We ran HSE06 ΔSCF on r2SCAN+rVV10 geometries on a surface O atom (bonded to H and Si, and to Hf of the adsorbate; donating an H bond to O; 0.9 Å below the adsorbate-free surface's top heavy atom) beside reacted Hf(NEtMe)4 (turned into C12H33HfN4 (with H from the slab, on O)) on non-crystalline SiO2 carrying 4.1 OH per nm² of surface (adsorbed at a surface density of 0.69 × 10¹⁴ per cm²) (remark: its lab check passed, but had no case like this; one small patch, and a learned potential made the glass; the surface is metastable, as it has a lower form; other products may be lower) and found that its O 1s binding energy (referenced to the vacuum level of the adsorbate-free surface, calibrated to one measured line) is 537.96 eV and its ΔBE(O 1s) vs. the substrate peak is -0.21 eV. When a lithium substitutional on zinc in IGZO in R3m (ordered host, defect charge -1, defect density 1E20/cm³, carrier scattering of phonons omitted, direction-averaged) is calculated with HSE06 (partly with r2SCAN force constants) + T-matrix and Boltzmann transport (remark: the same calculation in r2SCAN missed its lab check on dopants that give free carriers; the defect's scattering is probably a little low; the real, disordered material conducts heat much less well; probably a little high, from the phonon mesh), the lattice thermal conductivity reduction at 300 K is 10 % and the 300 K thermal resistivity rise due to defects is 4.4 m K/kW.